First-principles data

* SrPd3O6 (Cmmm): r2SCAN crystallographic density D_x 6.89 g/cc, energy relative to the most stable decomposition products -2 meV/atom, crystal binding energy relative to isolated atoms 4.21 eV/atom
* Na2ScInS4 (R-3m): r2SCAN crystallographic density D_x 3.38 g/cc, energy relative to the most stable decomposition products 1 meV/atom, crystal binding energy relative to isolated atoms 4.11 eV/atom
* lithium indium oxide (Pmm2): r2SCAN crystallographic density D_x 5.88 g/cc, energy relative to the most stable decomposition products 30 meV/atom, crystal binding energy relative to isolated atoms 4.33 eV/atom
* Ge53 Y27 (C2): LDA crystallographic density D_x 6.29 g/cc, energy relative to the most stable decomposition products 44 meV/atom, electronic DOS g(E_F) 0.27 per eV per atom
* La1 Ni2 Si2 Ta1 (P6̄m2): r2SCAN crystallographic density D_x 8.11 g/cc, crystal binding energy relative to isolated atoms 5.81 eV/atom, electronic DOS g(E_F) 0.381 per eV per atom
* Be7 Li8 O12 Zn1 (P1): r2SCAN crystallographic density D_x 2.83 g/cc, energy relative to the most stable decomposition products 44 meV/atom, crystal binding energy relative to isolated atoms 5.07 eV/atom
* Ti6Mo2N9 (Imm2): r2SCAN crystallographic density D_x 5.93 g/cc, crystal binding energy relative to isolated atoms 6.36 eV/atom, electronic DOS g(E_F) 0.334 per eV per atom
* Bi1 I30 Ir1 Sb4 Sc4 (P1): r²SCAN+D3 crystallographic density D_x 5.05 g/cc, energy relative to the most stable decomposition products 10 meV/atom